DFT results

La₂MnPt₄Sn₃ (space group P-4m2)
functional: r2SCAN
nearest-neighbour Pt–Sn distance: 2.60 Å
nearest-neighbour Mn–Pt distance: 2.64 Å
nearest-neighbour La–Sn distance: 3.46 Å

La6PdIn3 (space group P21/m)
functional: r2SCAN
nearest-neighbour La–Pd distance: 3.01 Å
La–La nearest-neighbor distance: 3.19 Å
nearest-neighbour La–In distance: 3.28 Å

Cs2Au2VTe4 (space group C222)
functional: r²SCAN+rVV10
nearest-neighbour V–Te distance: 2.61 Å
nearest-neighbour Au–Te distance: 2.74 Å
nearest-neighbour Cs–Te distance: 3.81 Å

HfIr₃B₄ (space group P6₃/m)
functional: r2SCAN
B–B nearest-neighbor distance: 1.75 Å
nearest-neighbour Ir–B distance: 2.14 Å
nearest-neighbour Hf–B distance: 2.59 Å

AmZn₅ (space group P6/mmm)
functional: r2SCAN
Zn–Zn nearest-neighbor distance: 2.61 Å
nearest-neighbour Am–Zn distance: 3.08 Å

CrNiGe (space group P-62m)
functional: r2SCAN
nearest-neighbour Ni–Ge distance: 2.35 Å
nearest-neighbour Cr–Ge distance: 2.58 Å

Cu₂AlCl₆ (space group P-1)
functional: r²SCAN+U+rVV10
nearest-neighbour Al–Cl distance: 2.15 Å
nearest-neighbour Cu–Cl distance: 2.17 Å

Pd₁₂SiBi₃ (space group P4/mmm)
functional: r2SCAN
Pd–Pd nearest-neighbor distance: 2.66 Å
nearest-neighbour Pd–Si distance: 2.66 Å
nearest-neighbour Pd–Bi distance: 2.87 Å